DFT results

TASK on r²SCAN geometries run on Si3Ge (P-4m2) with As on 2.08% of the Ge sites (2.5×10²⁰ cm⁻³), ordered alloy, periodic array of neutral dopants, at the undoped r2SCAN lattice, no spin-orbit coupling (remark: not checked against measurements; the sampled k-points may miss some valleys) finished: E_F − E_C (undoped host with the same number of electrons in jellium) = 0.299 eV
HISS run on monoclinic HfO2 (space group P21/c), interstitial Mo, net spin 1 μB at charge -1 and 0 μB at charge -2 (remark: such values missed their lab check) finished: Franck–Condon relaxation energy in charge state -1 after a vertical transition from charge state -2 = 0.99 eV, Huang-Rhys parameter for charge state -1, from the relaxed geometry of charge state -2 = 40, accepting-mode phonon energy ħΩ for charge state -1, along the -1/-2 configuration coordinate = 20 meV, Franck–Condon relaxation energy in charge state -2 after a vertical transition from charge state -1 = 0.91 eV, Huang-Rhys parameter for charge state -2, from the relaxed geometry of charge state -1 = 35, accepting-mode phonon energy ħΩ for charge state -2, along the -1/-2 configuration coordinate = 20 meV
r²SCAN-D4//ωB97X-D3(BJ) run on gas-phase dissociative electron attachment e⁻ + InH(NMe2) → InH⁻ + NMe2 (remark: not checked against measurements) finished: 0 K thermochemical threshold energy = 0.64 eV
PBE0-D3(BJ) run on gas-phase reaction Ga(OMe)3 + H2S → Ga(OMe)2(SH) + MeOH (remark: not checked against measurements; the reactants first form a complex; the barrier from the reactants' complex may be much higher) finished: enthalpy of activation at 298 K (one step, relative to separated reactants) = -34.1 kJ/mol, entropy of activation at 298 K and 1 bar (elementary step, from separated reactants) = -158 J/(mol K)